Computed values

[r2SCAN] monoclinic LaCoIn (space group C2/m, #12): electrons per atom (filled shells, In 5s) = 1.1, band centre from the Fermi level (filled shells, In 5s) = -5.88 eV, electrons per atom (filled shells, In 5p) = 2.2, band centre from the Fermi level (filled shells, In 5p) = -2.12 eV
[r2SCAN] rhombohedral Rb2LaAtO6 (space group R-3m, #166): electrons per atom (filled shells, At 6p) = 1.5, band centre from the valence band top (filled shells, At 6p) = -5.12 eV, electrons per atom (filled shells, O 2p) = 4.9, band centre from the valence band top (filled shells, O 2p) = -1.73 eV
[r2SCAN] hexagonal Hf4ZnC2Bi (space group P-6m2, #187): electrons per atom (filled shells, Hf 5d) = 3.0, band centre from the Fermi level (filled shells, Hf 5d) = -2.91 eV, electrons per atom (filled shells, Zn 3d) = 9.9, band centre from the Fermi level (filled shells, Zn 3d) = -6.83 eV, electrons per atom (filled shells, C 2p) = 3.3, band centre from the Fermi level (filled shells, C 2p) = -3.76 eV
[r2SCAN] orthorhombic VCoNi14 (space group Amm2, #38): electrons per atom (filled shells, V 3d) = 4.0, band centre from the Fermi level (filled shells, V 3d) = -2.79 eV, electrons per atom (filled shells, Co 3d) = 7.8, band centre from the Fermi level (filled shells, Co 3d) = -2.83 eV, electrons per atom (filled shells, Ni 3d) = 8.8, band centre from the Fermi level (filled shells, Ni 3d) = -2.34 eV
[r²SCAN+rVV10] monoclinic P2Te4O13 (space group P2_1/c, #14): electrons per atom (filled shells, O 2p) = 5.0, band centre from the valence band top (filled shells, O 2p) = -3.34 eV
[r²SCAN+rVV10] monoclinic SrSnI4 (space group C2/m, #12): electrons per atom (filled shells, Sn 5s) = 2.0, band centre from the valence band top (filled shells, Sn 5s) = -5.27 eV, electrons per atom (filled shells, Sn 5p) = 1.7, electrons per atom (filled shells, I 5p) = 5.5, band centre from the valence band top (filled shells, I 5p) = -1.87 eV
[r²SCAN+U] monoclinic Cd2Fe3O8 (space group C2, #5): electrons per atom (filled shells, Cd 4d) = 9.9, band centre from the valence band top (filled shells, Cd 4d) = -6.79 eV, electrons per atom (filled shells, Fe 3d) = 5.6, band centre from the valence band top (filled shells, Fe 3d) = -5.80 eV, electrons per atom (filled shells, O 2p) = 5.0, band centre from the valence band top (filled shells, O 2p) = -3.01 eV
[r2SCAN] Eu6PoO12 (space group R-3): electrons per atom (filled shells, O 2p) = 4.8, band centre from the valence band top (filled shells, O 2p) = -2.60 eV
[r2SCAN] orthorhombic Ho3Ir2Ge3 (space group Cmcm, #63): electrons per atom (filled shells, Ge 4p) = 2.9, band centre from the Fermi level (filled shells, Ge 4p) = -3.24 eV
[r2SCAN] cubic YScAgGa (space group F-43m, #216): electrons per atom (filled shells, Ga 4s) = 1.3, band centre from the Fermi level (filled shells, Ga 4s) = -6.41 eV, electrons per atom (filled shells, Ga 4p) = 2.8, band centre from the Fermi level (filled shells, Ga 4p) = -1.96 eV
[r²SCAN+rVV10] Ba2Zn2Bi2O (space group P63/mmc): electrons per atom (filled shells, Bi 6p) = 4.6, band centre from the valence band top (filled shells, Bi 6p) = -1.99 eV, electrons per atom (filled shells, O 2p) = 5.3, band centre from the valence band top (filled shells, O 2p) = -3.50 eV
[r2SCAN] Y2AgZn16 (space group R3m): electrons per atom (filled shells, Y 4d) = 3.0, band centre from the Fermi level (filled shells, Y 4d) = -2.09 eV, electrons per atom (filled shells, Ag 4d) = 9.8, band centre from the Fermi level (filled shells, Ag 4d) = -5.36 eV, electrons per atom (filled shells, Zn 3d) = 10, band centre from the Fermi level (filled shells, Zn 3d) = -7.75 eV
[r2SCAN] SrZnIn (space group C2/m): electrons per atom (filled shells, Zn 3d) = 10, band centre from the Fermi level (filled shells, Zn 3d) = -7.22 eV, electrons per atom (filled shells, In 5s) = 1.5, band centre from the Fermi level (filled shells, In 5s) = -5.36 eV, electrons per atom (filled shells, In 5p) = 3.1, band centre from the Fermi level (filled shells, In 5p) = -1.82 eV
[r²SCAN+rVV10] monoclinic C10H14AgNO6S (space group P2_1, #4): electrons per atom (filled shells, Ag 4d) = 9.9, band centre from the valence band top (filled shells, Ag 4d) = -2.34 eV, electrons per atom (filled shells, C 2p) = 2.8, band centre from the valence band top (filled shells, C 2p) = -5.36 eV, electrons per atom (filled shells, O 2p) = 4.9, band centre from the valence band top (filled shells, O 2p) = -4.73 eV
[r2SCAN] orthorhombic Pt2TiGa (space group Pmmn, #59): electrons per atom (filled shells, Ga 4p) = 2.5, band centre from the Fermi level (filled shells, Ga 4p) = -4.28 eV
[r2SCAN] tetragonal La2Pt3SnGe4 (space group P-4m2, #115): electrons per atom (filled shells, La 5d) = 2.2, band centre from the Fermi level (filled shells, La 5d) = -2.88 eV, electrons per atom (filled shells, La 4f) = 0.2, band centre from the Fermi level (filled shells, La 4f) = -1.97 eV, electrons per atom (filled shells, Pt 5d) = 8.9, band centre from the Fermi level (filled shells, Pt 5d) = -3.92 eV
[r2SCAN] orthorhombic Sr2Pd5Ga3 (space group Ibam, #72): electrons per atom (filled shells, Pd 4d) = 9.4, band centre from the Fermi level (filled shells, Pd 4d) = -3.17 eV, electrons per atom (filled shells, Ga 4s) = 1.4, band centre from the Fermi level (filled shells, Ga 4s) = -6.53 eV, electrons per atom (filled shells, Ga 4p) = 2.2, band centre from the Fermi level (filled shells, Ga 4p) = -2.91 eV
[r2SCAN] tetragonal La2ZrZn (space group P4mm, #99): electrons per atom (filled shells, La 5d) = 2.5, band centre from the Fermi level (filled shells, La 5d) = -1.15 eV, electrons per atom (filled shells, La 4f) = 0.1, band centre from the Fermi level (filled shells, La 4f) = -0.71 eV, electrons per atom (filled shells, Zr 4d) = 3.2, band centre from the Fermi level (filled shells, Zr 4d) = -1.33 eV
[r2SCAN] cubic RhIrZnSi (space group F-43m, #216): electrons per atom (filled shells, Si 3p) = 2.9, band centre from the Fermi level (filled shells, Si 3p) = -5.86 eV
[r2SCAN] hexagonal Ti6Ga2Al (space group P-62m, #189): electrons per atom (filled shells, Al 3p) = 2.6, band centre from the Fermi level (filled shells, Al 3p) = -2.16 eV
[r2SCAN] Zr4VNi4P4 (space group I4/m): electrons per atom (filled shells, Zr 4d) = 3.3, band centre from the Fermi level (filled shells, Zr 4d) = -2.76 eV, electrons per atom (filled shells, V 3d) = 3.9, band centre from the Fermi level (filled shells, V 3d) = -1.22 eV, electrons per atom (filled shells, Ni 3d) = 8.9, band centre from the Fermi level (filled shells, Ni 3d) = -2.18 eV
[r2SCAN] Nb2Ru2SbAs (space group Pm): electrons per atom (filled shells, Sb 5p) = 3.4, band centre from the valence band top (filled shells, Sb 5p) = -3.71 eV, electrons per atom (filled shells, As 4s) = 1.5, band centre from the valence band top (filled shells, As 4s) = -11.62 eV, electrons per atom (filled shells, As 4p) = 3.6, band centre from the valence band top (filled shells, As 4p) = -3.85 eV
[r2SCAN] orthorhombic Pr3Zn11 (space group Immm, #71): electrons per atom (filled shells, Pr 5d) = 3.1, band centre from the Fermi level (filled shells, Pr 5d) = -2.04 eV, electrons per atom (filled shells, Zn 3d) = 10, band centre from the Fermi level (filled shells, Zn 3d) = -7.42 eV
[r2SCAN] monoclinic Y6Se3S2 (space group C2/m, #12): electrons per atom (filled shells, Y 4d) = 2.2, electrons per atom (filled shells, Se 4p) = 4.6, band centre from the Fermi level (filled shells, Se 4p) = -5.04 eV, electrons per atom (filled shells, S 3p) = 4.6, band centre from the Fermi level (filled shells, S 3p) = -5.62 eV
[r2SCAN] orthorhombic LaYAuSi3 (space group Fmmm, #69): electrons per atom (filled shells, La 5d) = 2.4, band centre from the Fermi level (filled shells, La 5d) = -2.59 eV, electrons per atom (filled shells, La 4f) = 0.2, band centre from the Fermi level (filled shells, La 4f) = -2.51 eV, electrons per atom (filled shells, Y 4d) = 2.1, band centre from the Fermi level (filled shells, Y 4d) = -2.45 eV
[r2SCAN] Na2Tl3OsO6 (space group C2/m): electrons per atom (filled shells, O 2p) = 4.9, band centre from the Fermi level (filled shells, O 2p) = -3.67 eV
[r2SCAN] LiEu4B3N6 (space group Im-3m): electrons per atom (filled shells, N 2p) = 4.1, band centre from the Fermi level (filled shells, N 2p) = -5.06 eV
[r2SCAN] Ga2Sn (space group I4/mmm): electrons per atom (filled shells, Sn 5p) = 2.2, band centre from the Fermi level (filled shells, Sn 5p) = -3.59 eV
[r2SCAN] orthorhombic RaPdO2 (space group Cmcm, #63): electrons per atom (filled shells, Pd 4d) = 8.6, band centre from the valence band top (filled shells, Pd 4d) = -3.32 eV, electrons per atom (filled shells, O 2p) = 5.1, band centre from the valence band top (filled shells, O 2p) = -3.82 eV
[r2SCAN] monoclinic CuCrTiS4 (space group P2, #3): electrons per atom (filled shells, S 3p) = 4.7, band centre from the valence band top (filled shells, S 3p) = -3.65 eV
[r2SCAN] CsFeAlH6 (space group P312): electrons per atom (filled shells, H 1s) = 1.2, band centre from the valence band top (filled shells, H 1s) = -4.20 eV
[r2SCAN] tetragonal La2MnPt9 (space group P4/mmm, #123): electrons per atom (filled shells, La 5d) = 2.4, band centre from the Fermi level (filled shells, La 5d) = -3.50 eV, electrons per atom (filled shells, La 4f) = 0.3, band centre from the Fermi level (filled shells, La 4f) = -2.54 eV, electrons per atom (filled shells, Mn 3d) = 5.4, band centre from the Fermi level (filled shells, Mn 3d) = -2.87 eV